Relaxed structures from a DFT study of these cases:
- an O vacancy with added H near the interface of amorphous La2O3 on amorphous SiO2
- an O vacancy near the interface of amorphous La2O3 on amorphous SiO2

They can include metastable forms and reference structures, such as a clean host or a free molecule. Learned potentials proposed many of the starting structures, and made any amorphous part.

A periodic cell (HLa36O123Si35, charge +2, net moment 1 μB), relaxed in r2SCAN:
195
Lattice="11 0 0 0 11 0 0 0 26.0342" pbc="T T T"
Si 1.379 3.889 0.062
O 4.577 5.808 0.082
O 5.74 8.134 0.273
O 0.901 8.183 0.321
La 1.331 0.849 0.449
O 7.402 10.884 0.54
O 9.95 0.491 0.811
La 8.71 2.979 0.782
O 2.747 3.341 0.821
La 10.369 6.368 0.844
O 0.118 3.36 0.936
O 3.006 10.393 1.066
La 2.816 7.129 1.349
O 6.05 3.312 1.533
O 8.781 5.004 2.201
La 7.247 9.065 2.348
O 5.381 10.637 2.396
O 0.934 6.132 2.563
La 6.417 5.382 2.711
O 9.527 8.47 2.663
O 1.277 0.902 2.914
O 8.538 2.066 2.91
O 4.082 5.816 2.947
La 10.047 0.053 3.268
La 2.672 3.96 3.255
La 6.264 1.636 3.374
O 2.643 8.333 3.401
La 3.162 10.614 3.431
O 6.38 7.572 3.936
O 3.884 2.265 4.185
La 9.571 3.976 4.233
La 0.249 7.656 4.167
O 7.876 10.28 4.393
O 6.858 4.108 4.52
O 0.952 3.793 4.824
O 10.167 1.715 5.035
La 3.994 7.207 4.971
O 0.312 9.92 4.966
La 1.361 1.587 5.575
O 3.563 5.013 5.635
O 6.27 1.444 5.727
O 9.882 5.922 5.717
La 7.473 8.467 5.857
O 3.088 10.61 5.939
La 5.273 3.51 6.176
O 1.77 7.414 6.15
La 8.415 0.996 6.304
La 1.443 5.137 6.779
O 5.374 8.133 6.804
H 9.94 7.473 6.914
La 1.314 9.527 7.08
O 9.399 8.035 7.508
O 1.567 2.712 7.622
O 8.71 3.087 7.556
O 7.461 10.212 7.553
La 4.899 10.512 7.575
O 10.541 0.288 7.878
La 8.747 5.458 7.875
O 6.293 4.922 8.085
O 5.053 1.939 8.288
O 10.899 5.082 8.62
O 2.862 10.081 8.691
O 2.929 5.239 8.865
La 10.596 2.6 9.037
La 4.846 6.717 9.06
La 9.159 10.013 9.121
La 6.988 2.874 9.294
La 3.173 2.761 9.364
O 5.274 9.07 9.791
O 8.789 1.27 10.051
O 8.521 4.494 10.138
La 1.275 5.758 10.477
O 1.151 3.448 10.694
La 3.095 9.818 10.887
O 2.755 1.138 11.031
O 6.178 6.542 11.1
O 3.216 7.197 11.057
O 4.167 3.784 11.506
O 8.689 9.738 11.486
O 6.562 2.435 11.615
La 6.488 8.784 11.686
La 8.051 5.287 12.153
La 8.52 1.124 12.306
Si 5.383 3.187 12.422
O 5.073 10.585 12.372
La 2.019 2.493 12.629
O 10.626 6.258 12.633
La 4.252 6.092 12.79
O 10.985 1.387 13.023
La 10.221 8.726 12.957
O 1.545 9.607 13.017
O 1.904 5.027 13.09
O 5.981 4.464 13.208
O 8.855 3.31 13.286
O 4.635 2.087 13.403
O 8.176 7.576 13.436
Si 4.833 0.479 13.675
Si 0.564 5.607 13.795
O 5.664 7.728 13.859
O 9.506 10.662 14.149
O 3.385 0.128 14.327
Si 2.1 10.133 14.434
Si 10.634 0.765 14.494
O 6.153 0.355 14.637
Si 7.078 7.73 14.643
O 10.774 4.481 14.666
Si 9.483 3.474 14.761
O 0.974 6.833 14.844
O 0.951 0.056 15.168
O 10.017 2.039 15.339
O 2.581 8.845 15.305
O 3.529 6.282 15.388
O 7.323 9.127 15.434
O 8.308 4.098 15.703
O 7.339 6.554 15.721
Si 2.258 7.323 15.713
Si 6.706 10.525 15.936
O 5.641 4.677 16.198
Si 7.227 5.096 16.392
Si 4.232 5.35 16.597
O 7.822 0.378 16.735
O 3.094 4.254 16.946
O 5.429 10.274 16.893
O 2.091 7.303 17.32
O 0.952 2.863 17.748
O 4.471 6.369 17.831
O 7.595 5.15 17.976
Si 8.276 1.14 18.085
O 9.884 1.316 18.165
O 7.558 2.586 18.204
Si 2.368 3.502 18.188
Si 3.333 7.401 18.385
Si 5.176 9.872 18.436
O 3.915 8.882 18.489
O 3.396 2.35 18.648
Si 10.745 2.54 18.791
O 9.751 3.819 18.947
Si 8.13 3.937 18.909
O 6.529 9.157 19.02
O 4.821 0.202 19.288
O 7.834 0.352 19.415
O 1.962 4.526 19.385
Si 3.754 1.284 19.808
O 2.858 6.928 19.827
Si 7.588 9.89 20.016
O 0.376 2.174 20.246
O 9.036 9.191 20.246
O 2.418 0.511 20.293
O 7.582 4.083 20.422
Si 2.509 5.521 20.531
O 4.392 2.15 21.03
Si 1.09 0.99 21.101
O 3.85 4.814 21.088
O 0.342 8.208 21.198
O 0.017 10.8 21.193
Si 10.249 9.393 21.326
O 6.787 10.045 21.406
O 1.493 5.924 21.738
Si 4.385 3.524 21.876
Si 7.43 3.84 22.002
Si 1.343 7.477 22.243
O 2.875 8.078 22.257
O 5.857 3.854 22.424
O 1.626 1.518 22.54
O 8.015 2.394 22.482
O 8.119 5.041 22.823
O 9.547 9.358 22.775
Si 6.31 10.057 22.911
O 3.475 3.332 23.213
O 4.755 9.676 23.178
Si 3.868 8.341 23.483
O 6.406 0.535 23.568
O 0.815 7.759 23.746
Si 2.446 2.169 23.773
O 7.175 9.003 23.781
Si 7.571 1.653 23.862
O 4.904 7.164 23.859
Si 8.759 8.691 23.985
O 9.006 7.116 24.14
Si 8.306 5.654 24.302
O 8.834 0.869 24.531
O 1.344 2.942 24.708
O 0.954 10.335 24.746
O 3.372 1.308 24.79
O 6.993 2.684 24.938
O 3.021 8.638 24.853
Si 1.313 8.813 24.936
O 6.868 5.921 25.054
O 9.216 4.83 25.304
Si 5.546 6.841 25.341
O 9.188 9.336 25.407
La 4.877 3.542 25.637
O 1.416 5.467 25.895
Si 8.845 10.873 25.852
La 4.874 10.497 26.016

A periodic cell (HLa36O123Si35, charge +2, net moment 1 μB), relaxed in r2SCAN:
195
Lattice="11 0 0 0 11 0 0 0 26.0342" pbc="T T T"
O 4.542 5.76 0.033
Si 1.362 3.847 0.066
O 5.725 8.078 0.276
O 0.913 8.158 0.31
La 1.338 0.804 0.435
O 7.413 10.808 0.545
O 9.961 0.434 0.807
La 8.719 2.93 0.77
O 2.739 3.314 0.822
La 10.345 6.37 0.822
O 0.116 3.279 0.939
O 3.035 10.368 1.041
La 2.808 7.071 1.337
O 6.029 3.265 1.566
O 8.793 4.952 2.176
La 7.247 9.002 2.418
O 5.4 10.592 2.403
O 0.921 6.06 2.549
O 9.522 8.352 2.611
La 6.468 5.327 2.748
O 1.27 0.791 2.915
O 8.556 1.996 2.901
O 4.129 5.791 2.931
La 2.753 3.919 3.242
La 10.049 10.992 3.258
La 6.287 1.58 3.399
O 2.657 8.284 3.38
La 3.185 10.562 3.391
O 6.412 7.498 4.013
O 3.857 2.176 4.184
La 9.68 3.909 4.17
La 0.18 7.515 4.167
O 7.897 10.274 4.38
O 6.903 3.979 4.513
O 1.048 3.732 4.816
La 4.029 7.205 4.946
O 10.24 1.662 5.011
O 0.209 9.768 5.013
La 1.43 1.56 5.575
O 3.64 4.995 5.63
O 9.979 5.788 5.618
O 6.181 1.327 5.792
O 3.061 10.541 5.914
La 7.459 8.486 6.005
O 1.804 7.355 6.125
La 5.344 3.535 6.205
La 8.45 1.03 6.285
La 1.51 5.097 6.763
O 5.305 8.219 6.843
La 1.274 9.431 6.964
La 4.973 10.717 7.44
O 8.743 3.05 7.547
O 7.401 10.371 7.571
O 1.634 2.66 7.662
O 10.587 0.209 7.844
La 8.874 5.612 7.804
O 8.843 7.944 7.839
O 6.32 4.987 8.036
O 5.083 2.033 8.291
O 10.99 5.101 8.595
O 2.705 10.597 8.705
H 2.041 0.299 8.766
O 2.988 5.276 8.872
La 10.616 2.631 9.031
La 4.899 6.767 9.005
La 9.133 9.943 9.091
La 7.072 2.972 9.272
La 3.235 2.849 9.415
O 5.095 9.172 9.803
O 8.84 1.333 10.065
O 8.586 4.561 10.13
La 1.29 5.807 10.468
O 1.174 3.495 10.701
La 3.099 9.865 10.973
O 2.755 1.178 11.071
O 6.175 6.61 11.077
O 3.192 7.266 11.084
O 4.166 3.834 11.549
O 8.677 9.749 11.483
O 6.563 2.479 11.591
La 6.472 8.826 11.657
La 8.078 5.338 12.132
La 8.539 1.171 12.276
Si 5.406 3.228 12.431
O 5.033 10.593 12.414
O 10.634 6.314 12.626
La 2.018 2.553 12.653
La 4.254 6.131 12.778
O 0.003 1.419 13.034
La 10.211 8.776 12.969
O 1.572 9.654 13.04
O 1.907 5.078 13.093
O 6.013 4.511 13.199
O 8.871 3.355 13.269
O 4.662 2.124 13.413
O 8.177 7.606 13.426
Si 4.828 0.519 13.706
Si 0.567 5.66 13.792
O 5.666 7.773 13.834
O 9.504 10.703 14.149
O 3.378 0.193 14.372
Si 10.632 0.804 14.502
Si 2.104 10.18 14.468
Si 7.074 7.756 14.629
O 6.154 0.382 14.652
Si 9.486 3.517 14.75
O 10.774 4.53 14.658
O 0.976 6.884 14.842
O 0.937 0.084 15.192
O 10.017 2.084 15.337
O 2.59 8.887 15.329
O 3.53 6.312 15.386
O 7.33 9.148 15.424
O 8.306 4.134 15.689
O 7.318 6.58 15.712
Si 2.263 7.359 15.717
Si 6.708 10.538 15.938
O 5.636 4.692 16.186
Si 7.219 5.12 16.383
Si 4.226 5.363 16.587
O 7.829 0.377 16.741
O 3.089 4.262 16.926
O 5.429 10.276 16.89
O 2.092 7.318 17.323
O 0.954 2.864 17.743
O 4.468 6.37 17.829
O 7.588 5.157 17.97
Si 8.28 1.145 18.088
O 9.888 1.32 18.164
O 7.561 2.591 18.189
Si 2.374 3.501 18.171
Si 3.335 7.404 18.388
Si 5.182 9.875 18.434
O 3.923 8.882 18.495
O 3.405 2.347 18.622
Si 10.747 2.546 18.787
O 9.751 3.826 18.935
Si 8.129 3.94 18.899
O 6.539 9.164 19.009
O 4.824 0.203 19.285
O 7.836 0.362 19.421
O 1.977 4.519 19.375
Si 3.749 1.285 19.792
O 2.859 6.923 19.826
Si 7.598 9.892 20.008
O 0.371 2.177 20.244
O 9.048 9.192 20.222
O 2.409 0.512 20.265
O 7.585 4.061 20.416
Si 2.514 5.513 20.526
O 4.374 2.149 21.019
Si 1.089 0.987 21.09
O 3.854 4.814 21.093
O 0.355 8.203 21.181
O 0.016 10.795 21.19
Si 10.256 9.383 21.311
O 6.802 10.029 21.402
O 1.485 5.908 21.723
Si 4.379 3.516 21.876
Si 7.43 3.808 21.996
Si 1.344 7.46 22.229
O 2.879 8.053 22.247
O 5.858 3.825 22.417
O 1.636 1.503 22.529
O 8.012 2.363 22.482
O 8.119 5.006 22.819
O 9.544 9.322 22.753
Si 6.315 10.031 22.904
O 3.47 3.324 23.212
O 4.761 9.648 23.162
Si 3.877 8.31 23.469
O 6.404 0.506 23.569
O 0.814 7.735 23.733
Si 2.45 2.15 23.768
O 4.922 7.139 23.838
O 7.18 8.98 23.779
Si 7.572 1.621 23.864
Si 8.764 8.654 23.969
O 8.998 7.079 24.13
Si 8.3 5.615 24.299
O 8.829 0.832 24.54
O 1.339 2.905 24.708
O 0.972 10.305 24.726
O 3.383 1.292 24.781
O 3.031 8.597 24.84
O 6.995 2.648 24.944
Si 1.326 8.783 24.922
O 6.863 5.877 25.054
O 9.215 4.794 25.299
Si 5.536 6.796 25.328
O 9.214 9.293 25.384
La 4.874 3.493 25.648
O 1.379 5.424 25.895
Si 8.852 10.818 25.852
La 4.915 10.443 26.009

A periodic cell (HLa36O123Si35, charge +2, net moment 1 μB), relaxed in r2SCAN:
195
Lattice="11 0 0 0 11 0 0 0 26.0342" pbc="T T T"
O 4.476 5.782 -0.001
Si 1.274 3.865 0.131
O 5.721 8.087 0.246
O 0.88 8.177 0.321
La 1.311 0.806 0.433
O 7.378 10.836 0.534
La 8.658 2.932 0.734
O 9.935 0.427 0.787
O 2.682 3.364 0.842
La 10.221 6.465 0.849
O 0.057 3.262 1.027
O 3.015 10.385 1.022
La 2.706 6.959 1.35
O 5.88 3.229 1.595
O 8.712 4.978 2.094
La 7.214 8.994 2.359
O 5.377 10.54 2.394
O 0.693 5.997 2.62
O 9.511 8.366 2.639
La 6.447 5.292 2.772
O 1.266 0.785 2.877
O 8.57 2.024 2.853
O 4.091 5.793 2.916
La 10.045 10.979 3.24
La 2.968 3.771 3.264
La 6.316 1.529 3.448
O 2.536 8.201 3.375
La 3.163 10.497 3.375
La 10.038 3.906 3.867
O 6.367 7.494 3.961
O 3.873 1.953 4.216
La 0.214 7.561 4.235
O 7.871 10.29 4.311
O 6.67 3.931 4.503
O 1.231 3.595 4.744
La 3.986 7.158 4.948
O 10.257 1.704 4.972
O 0.324 9.873 5.027
La 1.433 1.44 5.547
O 3.659 4.936 5.605
O 10.131 5.539 5.574
O 6.265 1.338 5.835
La 7.41 8.422 5.899
O 3.211 10.343 5.878
O 1.813 7.304 6.175
La 8.501 0.991 6.271
La 5.326 3.457 6.29
La 1.512 4.987 6.724
O 5.332 8.042 6.871
La 1.458 9.441 7.05
O 7.485 10.22 7.512
La 4.973 10.57 7.531
O 1.597 2.569 7.625
O 8.91 7.753 7.591
O 8.771 2.869 7.722
La 8.912 5.398 7.706
O 10.494 0.124 7.84
O 6.358 4.856 8.073
O 5.126 1.914 8.387
O 10.987 4.956 8.583
O 2.873 10.386 8.678
O 3.005 5.155 8.839
La 9.206 9.622 8.856
La 4.926 6.669 8.988
La 10.653 2.429 9.086
La 3.195 2.648 9.388
La 7.076 2.87 9.363
O 5.251 9.133 9.773
O 8.555 4.529 10.174
O 8.883 1.154 10.369
La 1.329 5.7 10.399
O 1.187 3.412 10.716
La 3.109 9.86 10.827
H 8.88 10.77 10.923
O 3.215 7.223 10.996
O 2.785 1.143 11.142
O 6.196 6.63 11.092
O 8.775 9.841 11.39
O 4.176 3.832 11.523
La 6.476 8.867 11.623
O 6.604 2.533 11.699
La 8.072 5.396 12.113
O 5.091 10.649 12.363
Si 5.391 3.28 12.458
La 8.496 1.349 12.591
La 2.055 2.557 12.679
O 10.61 6.305 12.679
La 4.255 6.178 12.751
La 10.329 8.76 13.003
O 0.018 1.474 13.101
O 1.918 5.09 13.082
O 1.578 9.67 13.071
O 5.979 4.569 13.226
O 4.666 2.159 13.437
O 8.92 3.491 13.358
O 8.209 7.752 13.409
Si 4.865 0.544 13.667
Si 0.593 5.669 13.806
O 5.689 7.817 13.814
O 9.589 10.686 14.203
O 3.445 0.184 14.365
Si 2.158 10.202 14.478
O 6.216 0.418 14.604
Si 10.694 0.82 14.556
Si 7.093 7.821 14.614
Si 9.55 3.586 14.842
O 10.867 4.552 14.752
O 1.008 6.938 14.807
O 1.022 0.136 15.228
O 2.635 8.909 15.344
O 10.002 2.094 15.361
O 3.545 6.329 15.38
O 7.3 9.18 15.479
O 7.371 6.603 15.651
Si 2.288 7.382 15.712
O 8.369 4.179 15.786
Si 6.703 10.596 15.943
O 5.665 4.74 16.191
Si 7.243 5.181 16.399
Si 4.241 5.386 16.586
O 7.824 0.443 16.737
O 3.108 4.276 16.92
O 5.403 10.4 16.88
O 2.089 7.326 17.312
O 0.913 2.941 17.74
O 4.467 6.397 17.829
O 7.57 5.24 17.995
Si 8.252 1.212 18.094
O 9.86 1.387 18.181
O 7.533 2.658 18.183
Si 2.35 3.549 18.164
Si 3.334 7.438 18.375
O 3.911 8.923 18.432
Si 5.148 9.943 18.412
O 3.342 2.371 18.638
Si 10.718 2.617 18.8
Si 8.092 4.003 18.913
O 9.714 3.89 18.962
O 6.511 9.232 18.974
O 4.764 0.237 19.302
O 1.965 4.593 19.345
O 7.793 0.426 19.42
Si 3.688 1.318 19.814
O 2.866 6.983 19.823
Si 7.558 9.948 19.995
O 0.351 2.244 20.25
O 9.008 9.25 20.214
O 2.353 0.543 20.299
O 7.517 4.095 20.42
Si 2.491 5.573 20.513
O 4.306 2.19 21.038
Si 1.033 1.042 21.111
O 3.816 4.86 21.096
O 0.323 8.27 21.18
O 10.944 10.864 21.2
Si 10.211 9.436 21.312
O 6.749 10.061 21.384
O 1.436 5.96 21.688
Si 4.314 3.56 21.892
Si 7.367 3.829 21.998
Si 1.299 7.502 22.224
O 2.837 8.082 22.244
O 5.798 3.847 22.435
O 7.951 2.379 22.47
O 1.557 1.564 22.553
O 8.073 5.019 22.813
O 9.498 9.344 22.751
Si 6.264 10.052 22.888
O 3.381 3.393 23.217
O 4.712 9.668 23.154
Si 3.84 8.323 23.465
O 6.353 0.522 23.56
O 0.774 7.746 23.734
Si 2.371 2.217 23.79
O 4.895 7.156 23.815
O 7.132 9.001 23.756
Si 7.52 1.634 23.854
Si 8.711 8.667 23.956
O 8.938 7.093 24.119
Si 8.257 5.621 24.296
O 8.783 0.847 24.525
O 0.946 10.309 24.718
O 3.325 1.36 24.784
O 1.257 2.945 24.753
O 2.999 8.592 24.842
O 6.941 2.659 24.935
Si 1.298 8.787 24.929
O 6.814 5.866 25.048
O 9.187 4.808 25.287
Si 5.495 6.804 25.311
O 9.157 9.297 25.379
La 4.814 3.501 25.647
Si 8.815 10.832 25.838
O 1.258 5.442 25.96
La 4.888 10.444 26.006

A periodic cell (HLa36O123Si35, charge +1), relaxed in r2SCAN:
195
Lattice="11 0 0 0 11 0 0 0 26.0342" pbc="T T T"
La 4.876 10.496 0.044
Si 1.332 3.936 0.083
O 4.546 5.83 0.062
O 0.871 8.23 0.302
O 5.707 8.151 0.278
La 1.315 0.887 0.434
O 7.374 10.879 0.551
O 9.926 0.51 0.799
La 8.682 3.026 0.782
O 0.068 3.35 0.91
O 2.693 3.4 0.864
La 10.291 6.474 0.911
O 2.987 10.426 1.088
La 2.775 7.157 1.334
O 5.939 3.33 1.539
O 8.694 4.998 2.199
O 5.354 10.644 2.44
La 7.261 9.097 2.452
O 0.877 6.167 2.601
O 9.56 8.384 2.555
La 6.315 5.427 2.712
O 1.215 0.954 2.838
O 8.439 2.039 2.878
O 4.017 5.877 2.936
La 10.052 0.126 3.232
La 2.586 4.077 3.321
La 6.199 1.698 3.364
O 2.564 8.355 3.35
La 3.071 10.615 3.471
O 6.371 7.578 3.951
La 0.279 7.739 4.174
La 9.389 4.058 4.282
O 3.576 2.253 4.393
O 6.696 4.027 4.44
O 8.062 10.127 4.456
O 0.826 3.945 4.887
O 0.557 10.071 4.922
O 10.106 1.778 4.952
La 4.019 7.385 5.03
La 1.265 1.708 5.537
O 3.617 5.101 5.622
O 9.217 6.092 5.567
O 6.249 1.389 5.669
O 3.514 9.898 5.838
La 7.669 8.203 5.907
O 1.706 7.445 6.129
La 5.212 3.48 6.221
La 8.414 0.93 6.277
La 1.595 5.175 6.869
O 5.587 7.883 6.894
La 1.488 9.618 7.066
O 8.708 3.053 7.493
O 7.572 10.145 7.541
La 5.089 10.405 7.543
O 1.626 2.728 7.569
O 10.601 0.349 7.744
La 8.721 5.447 7.87
O 9.3 7.904 7.952
O 6.315 4.822 8.08
O 5.138 1.899 8.246
H 10.171 7.674 8.354
O 10.915 5.049 8.559
O 2.955 10.716 8.614
O 2.984 5.269 8.814
La 10.608 2.634 8.98
La 4.922 6.6 9.029
La 9.283 10.062 9.153
La 3.137 2.287 9.337
La 7.014 2.829 9.293
O 5.146 9.044 9.722
O 8.876 1.302 10.049
O 8.549 4.436 10.15
La 1.382 5.699 10.459
O 1.209 3.34 10.655
La 3.028 9.744 10.783
O 6.237 6.525 11.095
O 3.278 7.117 11.088
O 2.753 0.987 11.196
O 4.188 3.661 11.419
O 8.645 9.775 11.464
O 6.555 2.273 11.589
La 6.474 8.775 11.623
La 8.107 5.292 12.13
La 8.566 1.111 12.294
Si 5.391 3.089 12.357
O 4.998 10.471 12.374
La 2.028 2.488 12.645
O 10.639 6.216 12.645
La 4.316 6.034 12.779
La 10.27 8.707 12.843
O 0.01 1.366 13.039
O 1.579 9.565 13.024
O 6.015 4.372 13.119
O 1.936 5.006 13.082
O 8.875 3.306 13.286
O 4.638 2.026 13.381
O 8.209 7.612 13.392
Si 4.815 0.414 13.651
Si 0.59 5.572 13.791
O 5.703 7.702 13.837
O 9.537 10.609 14.127
O 3.401 0.097 14.386
Si 2.117 10.101 14.44
Si 10.65 0.718 14.492
O 6.165 0.296 14.586
Si 7.122 7.728 14.606
O 10.826 4.422 14.663
Si 9.514 3.439 14.754
O 0.997 6.784 14.853
O 0.963 0.017 15.18
O 10.016 1.992 15.335
O 2.593 8.816 15.323
O 3.562 6.265 15.382
O 7.334 9.096 15.461
O 8.354 4.069 15.719
O 7.406 6.524 15.657
Si 2.277 7.291 15.705
Si 6.72 10.513 15.907
O 5.679 4.68 16.175
Si 7.27 5.089 16.364
Si 4.267 5.343 16.586
O 7.83 0.394 16.695
O 3.134 4.241 16.943
O 5.453 10.297 16.89
O 2.111 7.256 17.315
O 0.959 2.875 17.729
O 4.502 6.359 17.826
Si 8.276 1.152 18.049
O 7.612 5.165 17.958
O 9.885 1.326 18.154
O 7.564 2.601 18.187
Si 2.372 3.515 18.177
Si 3.356 7.391 18.366
O 3.921 8.881 18.446
Si 5.175 9.88 18.42
O 3.381 2.359 18.668
Si 10.751 2.551 18.769
O 9.76 3.831 18.928
Si 8.14 3.95 18.893
O 6.512 9.161 19.037
O 4.8 0.199 19.281
O 7.818 0.363 19.372
O 1.951 4.559 19.353
Si 3.748 1.286 19.817
O 2.889 6.943 19.82
Si 7.574 9.918 20.01
O 0.384 2.192 20.225
O 9.023 9.22 20.239
O 2.415 0.518 20.318
O 7.602 4.096 20.411
Si 2.505 5.54 20.51
O 4.402 2.148 21.032
Si 1.082 1.016 21.104
O 3.834 4.809 21.059
O 0.328 8.237 21.184
O 0.003 10.831 21.189
Si 10.235 9.423 21.32
O 6.788 10.112 21.404
O 1.485 5.953 21.711
Si 4.382 3.534 21.861
Si 7.43 3.863 21.993
Si 1.331 7.504 22.227
O 2.86 8.107 22.242
O 5.853 3.888 22.391
O 1.599 1.566 22.541
O 7.997 2.416 22.486
O 8.115 5.058 22.822
O 9.528 9.396 22.763
Si 6.283 10.108 22.903
O 4.73 9.712 23.141
O 3.47 3.358 23.194
Si 3.848 8.382 23.472
O 6.362 0.582 23.567
O 0.8 7.784 23.728
Si 2.425 2.218 23.773
O 7.15 9.055 23.771
Si 7.534 1.69 23.871
O 4.883 7.206 23.851
Si 8.733 8.728 23.97
O 8.973 7.154 24.096
Si 8.287 5.692 24.298
O 8.787 0.892 24.539
O 1.343 3.019 24.702
O 0.935 10.369 24.711
O 3.344 1.36 24.797
O 2.998 8.676 24.838
O 6.958 2.728 24.94
Si 1.289 8.848 24.916
O 6.844 5.963 25.033
O 9.193 4.891 25.319
Si 5.519 6.869 25.333
O 9.171 9.362 25.39
La 4.809 3.554 25.649
O 1.353 5.515 25.939
Si 8.811 10.89 25.856

A periodic cell (HLa36O123Si35, charge +1), relaxed in r2SCAN:
195
Lattice="11 0 0 0 11 0 0 0 26.0342" pbc="T T T"
Si 1.354 3.885 0.067
O 5.699 8.109 0.257
O 0.897 8.207 0.287
La 1.324 0.83 0.429
O 7.396 10.837 0.538
O 9.947 0.459 0.811
La 8.72 2.983 0.812
O 2.733 3.343 0.814
O 0.115 3.283 0.924
La 10.329 6.443 0.912
O 3.014 10.36 1.023
La 2.798 7.152 1.333
O 6.018 3.323 1.56
O 8.789 4.978 2.222
O 5.378 10.643 2.39
La 7.252 9.057 2.451
O 0.922 6.151 2.583
O 9.528 8.369 2.614
La 6.443 5.398 2.753
O 1.256 0.828 2.862
O 8.522 2.023 2.918
O 4.108 5.867 2.899
La 2.709 4.029 3.232
La 10.054 0.033 3.275
La 6.26 1.645 3.405
O 2.623 8.337 3.376
La 3.167 10.589 3.387
O 6.379 7.551 3.996
O 3.759 2.243 4.215
La 9.608 3.957 4.267
La 0.212 7.611 4.255
O 7.902 10.277 4.385
O 6.831 4.052 4.495
O 1 3.812 4.78
O 10.237 1.706 5.008
La 3.987 7.275 4.967
O 0.278 9.872 5.016
La 1.463 1.619 5.471
O 3.605 5.056 5.586
O 6.213 1.423 5.736
O 9.928 5.853 5.67
O 3.144 10.499 5.855
La 7.424 8.464 6.03
La 5.286 3.558 6.204
O 1.789 7.446 6.181
La 8.441 0.991 6.285
La 1.505 5.135 6.777
O 5.283 8.152 6.85
La 1.347 9.606 7.083
O 1.564 2.669 7.54
O 8.715 3.061 7.5
La 4.909 10.648 7.486
O 7.373 10.349 7.566
O 10.431 0.134 7.821
La 8.877 5.629 7.877
O 8.736 7.93 7.868
O 6.341 4.98 8.023
O 5.059 2.05 8.248
O 10.983 5.018 8.6
O 2.85 10.748 8.675
O 2.962 5.236 8.8
La 10.586 2.591 8.933
La 4.86 6.668 8.973
La 9.083 9.888 9.114
La 7.019 2.956 9.222
La 3.085 2.409 9.355
O 5.082 9.089 9.766
O 8.828 1.305 9.999
O 8.58 4.441 10.186
La 1.353 5.674 10.436
O 1.152 3.335 10.688
La 2.963 9.81 10.786
O 6.16 6.537 11.065
O 3.238 7.137 11.093
O 2.781 1.052 11.214
O 6.536 2.327 11.532
O 4.153 3.714 11.463
La 6.29 8.763 11.631
O 8.473 9.916 11.663
La 8.088 5.395 12.101
La 8.662 1.407 12.186
Si 5.391 3.119 12.347
O 4.856 10.431 12.47
H 8.467 9.954 12.642
La 2.05 2.502 12.683
O 10.64 6.159 12.742
La 4.284 6.018 12.764
La 10.465 8.563 12.943
O 0.033 1.392 13.058
O 6.034 4.392 13.109
O 1.609 9.587 13.071
O 1.955 4.982 13.158
O 8.946 3.477 13.3
O 4.656 2.046 13.375
O 8.256 7.697 13.4
Si 4.756 0.442 13.701
O 5.736 7.641 13.843
Si 0.618 5.537 13.875
O 9.49 10.599 14.011
O 3.319 0.223 14.456
Si 10.587 0.697 14.461
Si 2.099 10.147 14.499
O 6.098 0.302 14.631
Si 7.155 7.739 14.608
Si 9.53 3.478 14.799
O 10.885 4.411 14.803
O 1.022 6.833 14.854
O 0.859 10.968 15.205
O 9.928 1.967 15.292
O 3.571 6.296 15.4
O 2.616 8.864 15.363
O 7.31 9.109 15.468
O 7.478 6.535 15.655
Si 2.302 7.331 15.729
O 8.361 4.067 15.766
Si 6.686 10.515 15.929
O 5.697 4.725 16.179
Si 7.29 5.116 16.386
Si 4.279 5.366 16.598
O 7.804 0.397 16.702
O 5.431 10.275 16.92
O 3.153 4.253 16.951
O 2.118 7.282 17.334
O 0.979 2.865 17.725
O 4.51 6.375 17.843
Si 8.278 1.156 18.047
O 7.619 5.177 17.983
O 9.889 1.333 18.12
O 7.567 2.604 18.198
Si 2.396 3.5 18.175
Si 3.359 7.393 18.396
O 3.924 8.88 18.512
Si 5.184 9.869 18.457
O 3.41 2.339 18.646
Si 10.761 2.542 18.758
O 9.775 3.827 18.919
Si 8.153 3.949 18.904
O 6.533 9.154 19.048
O 4.83 0.196 19.311
O 7.849 0.357 19.373
O 1.976 4.518 19.372
Si 3.759 1.28 19.816
O 2.877 6.914 19.831
Si 7.605 9.912 20.011
O 0.378 2.164 20.215
O 9.049 9.205 20.228
O 2.42 0.507 20.29
O 7.627 4.078 20.426
Si 2.516 5.509 20.527
O 4.393 2.146 21.035
Si 1.093 0.996 21.095
O 3.857 4.806 21.081
O 0.343 8.206 21.171
O 0.024 10.802 21.198
Si 10.255 9.394 21.319
O 6.831 10.113 21.408
O 1.488 5.916 21.72
Si 4.395 3.522 21.88
Si 7.45 3.824 22.006
Si 1.342 7.473 22.22
O 2.87 8.079 22.221
O 5.873 3.853 22.402
O 1.627 1.549 22.521
O 8.014 2.372 22.485
O 8.14 5.008 22.844
O 9.542 9.348 22.758
Si 6.306 10.085 22.899
O 4.75 9.688 23.109
O 3.484 3.343 23.212
Si 3.87 8.354 23.441
O 6.38 0.552 23.583
O 0.811 7.754 23.718
Si 2.444 2.185 23.77
O 4.918 7.187 23.809
O 7.167 9.031 23.771
Si 7.568 1.65 23.88
Si 8.747 8.689 23.971
O 8.969 7.114 24.104
Si 8.292 5.649 24.32
O 8.82 0.843 24.534
O 1.339 2.964 24.691
O 0.952 10.339 24.689
O 3.364 1.315 24.779
O 3.019 8.643 24.806
Si 1.313 8.82 24.899
O 7.006 2.692 24.951
O 6.836 5.907 25.038
O 9.2 4.862 25.349
Si 5.51 6.831 25.306
O 9.197 9.318 25.389
La 4.868 3.533 25.665
O 1.36 5.464 25.934
Si 8.839 10.846 25.858
O 4.5 5.8 26.025
La 4.909 10.47 26.024
